Simulation summary

amorphous InGaZnO4 of low density (4.75 g/cm³), Zn atom (bonded to 4 O; 3.51 Å from the defect) at interstitial H (charge -1; as H on metal; nearest metals Ga at 1.6 Å, Zn at 2.4 Å, Ga at 3.3 Å, Zn at 3.4 Å and Zn at 3.5 Å) | DFT-r2SCAN (remark: such values missed their lab check; a learned potential made the glass; usually not the lowest form at this charge) | nuclear quadrupole coupling constant C_Q of ⁶⁷Zn: -19.1 MHz | EFG asymmetry parameter η: 0.51